Simulation summary

According to r2SCAN, the (100) facet of Ga5NP3As [Imm2, No. 44] (d_slab = 7.5 Å) has an average nearest-neighbour interatomic distance of 2.220 Å, a film thickness measured between the outermost atomic centers of 6.850 Å and a shortest nearest-neighbor distance of 1.915 Å. At the PBEsol level, the (0001) facet of corundum-type indium(III) oxide [R-3c, No. 167] (d_slab = 19.3 Å) shows an average nearest-neighbour interatomic distance of 2.099 Å, a film thickness measured between the outermost atomic centers of 17.14 Å and a shortest nearest-neighbor distance of 1.985 Å. According to PBE+D3(BJ), a 2D sheet of ordered In0.5Ga0.5S [R3m, No. 160] (thickness of 2 layers) has an average nearest-neighbour interatomic distance of 2.447 Å, a distance between the outermost atomic planes of 12.85 Å and a mean interlayer spacing ⟨d⟩ of 7.901 Å. At the PBEsol level, the (110) facet of NiS (nickel(II) sulfide) [Fm-3m, No. 225] (d_slab = 13.2 Å) shows an average nearest-neighbour interatomic distance of 2.263 Å, a film thickness measured between the outermost atomic centers of 11.48 Å and a shortest nearest-neighbor distance of 2.194 Å. According to PBE+D3(BJ), a 2D sheet of BiSbTe3 [C2/m, No. 12] (1-layer) has an average nearest-neighbour interatomic distance of 3.019 Å, a distance between the outermost atomic planes of 7.498 Å, a unit-cell edge length a of 4.282 Å and a unit-cell parameter b of 7.429 Å. At the LDA level, the (110) facet of CoNiSnSi [P4mm, No. 99] (d_slab = 4.5 Å) shows an average nearest-neighbour interatomic distance of 2.325 Å, a film thickness measured between the outermost atomic centers of 3.020 Å and a shortest nearest-neighbor distance of 2.170 Å. At the r2SCAN level, the (100) facet of alpha-cristobalite-like carbon dioxide (d_slab = 8.1 Å) shows an average nearest-neighbour interatomic distance of 1.306 Å, a film thickness measured between the outermost atomic centers of 7.213 Å and a shortest nearest-neighbor distance of 1.182 Å. At the PBEsol level, the (110) surface of RuFe2Pd [P4/mmm] (4.2 Å film) (remark: not the ground state) shows an average nearest-neighbour interatomic distance of 2.490 Å, a film thickness measured between the outermost atomic centers of 2.338 Å and a shortest nearest-neighbor distance of 2.449 Å. At the PBEsol level, the (010) surface of FePdNi [Imm2] (7.0 Å film) shows an average nearest-neighbour interatomic distance of 2.465 Å, a film thickness measured between the outermost atomic centers of 5.298 Å and a shortest nearest-neighbor distance of 2.422 Å. According to PBE+D3(BJ), a 2D sheet of WSSe [C2/m, No. 12] (1-layer) has an average nearest-neighbour interatomic distance of 2.451 Å, a distance between the outermost atomic planes of 3.410 Å, a unit-cell edge length a of 3.223 Å and a unit-cell parameter b of 5.573 Å. At the PBEsol level, a film, in (111) orientation, of NiSi2 (nickel disilicide) (~9 Å thick, outermost Si replaced by Cu) shows an average nearest-neighbour interatomic distance of 2.246 Å, a distance between the outermost atomic planes of 7.328 Å and a distance from a substituted site to the nearest host atom in the film of 2.336 Å. According to PBE, the (100) facet of HfTiN [Pmn21, No. 31] (d_slab = 4.7 Å) has an average nearest-neighbour interatomic distance of 2.026 Å, a film thickness measured between the outermost atomic centers of 3.094 Å and a shortest nearest-neighbor distance of 1.936 Å. According to PBE+D3(BJ), a sheet of InGaSe2 [P3m1] (1 layer) has an average nearest-neighbour interatomic distance of 2.572 Å, a distance between the outermost atomic planes of 5.126 Å and a unit-cell edge length a of 3.892 Å. According to PBE, the (11-20) facet of InBNP [P3m1, No. 156] (d_slab = 6.8 Å) has an average nearest-neighbour interatomic distance of 1.756 Å, a film thickness measured between the outermost atomic centers of 5.241 Å and a shortest nearest-neighbor distance of 1.391 Å. At the PBEsol level, the (100) facet of ordered CoGe0.5Si0.5 [P21, No. 4] (d_slab = 9.0 Å) shows an average nearest-neighbour interatomic distance of 2.311 Å, a film thickness measured between the outermost atomic centers of 7.655 Å and a shortest nearest-neighbor distance of 2.261 Å. According to PBEsol, the (100) facet of IrCo2Pt [I-4m2, No. 119] (d_slab = 7.3 Å) has an average nearest-neighbour interatomic distance of 2.503 Å, a film thickness measured between the outermost atomic centers of 5.542 Å and a shortest nearest-neighbor distance of 2.450 Å. At the PBE level, the (11-20) facet of Au2CdHfSn2 [R3m, No. 160] (d_slab = 4.6 Å) shows an average nearest-neighbour interatomic distance of 2.771 Å, a film thickness measured between the outermost atomic centers of 2.710 Å and a shortest nearest-neighbor distance of 2.652 Å. At the PBEsol level, the (100) facet of Li2VAlO4 [Pmmn, No. 59] (d_slab = 4.0 Å) shows an average nearest-neighbour interatomic distance of 1.854 Å, a film thickness measured between the outermost atomic centers of 2.345 Å and a shortest nearest-neighbor distance of 1.794 Å. At the PBEsol level, the (11-20) surface of Ni2AsBi [P-6m2] (3.8 Å film) shows an average nearest-neighbour interatomic distance of 2.359 Å, a film thickness measured between the outermost atomic centers of 2.850 Å and a shortest nearest-neighbor distance of 2.290 Å. According to PBE, the (010) facet of TiIrSi2 [Pmc21, No. 26] (d_slab = 14.0 Å) has an average nearest-neighbour interatomic distance of 2.412 Å, a film thickness measured between the outermost atomic centers of 13.51 Å and a shortest nearest-neighbor distance of 2.323 Å. At the PBEsol level, the (110) facet of Nb3Mo4 [C2/m, No. 12] (d_slab = 4.4 Å) shows an average nearest-neighbour interatomic distance of 2.504 Å, a film thickness measured between the outermost atomic centers of 3.186 Å and a shortest nearest-neighbor distance of 2.395 Å. At the PBEsol level, the (11-20) facet of CuAgInSn [P3m1, No. 156] (d_slab = 6.4 Å) shows an average nearest-neighbour interatomic distance of 2.634 Å, a film thickness measured between the outermost atomic centers of 4.663 Å and a shortest nearest-neighbor distance of 2.601 Å. At the PBEsol level, the (110) facet of Se (selenium) [Pbam, No. 55] (d_slab = 10.9 Å) (remark: doubtful: differences from other cells or methods may come from unequal k-meshes, smearings or other settings) shows an average nearest-neighbour interatomic distance of 2.407 Å, a film thickness measured between the outermost atomic centers of 9.514 Å and a shortest nearest-neighbor distance of 2.382 Å. According to PBEsol, the (10-10) surface of ZrVC2 [R-3m] (4.5 Å film) has an average nearest-neighbour interatomic distance of 2.014 Å, a film thickness measured between the outermost atomic centers of 3.860 Å and a shortest nearest-neighbor distance of 1.873 Å.